Calculated properties

Calculations on detachment of acac from BH in BHOC(CH3)(CHC(CH3)(O))* on Pt(111), with both fragments remaining adsorbed (acac: acetylacetonate) with rev-vdW-DF2 yield a d(B–O) at the transition state for the bond being cleaved of 2.20 angstrom, a TS imaginary mode frequency with a frozen slab (absolute value) of 212 cm^-1, a net QTAIM charge on the adsorbate in the transition state of 0.23 e and a ZPE(TS) − ZPE(reactant state) of -0.05 eV.